Simulation summary

In4AlGaP6 (space group P1) | LDA (remark: doubtful: it includes the strain energy of another functional's geometry) | energy of mixing from In2GaP3 and In2AlP3 in the Cm structure: 0.467 meV/atom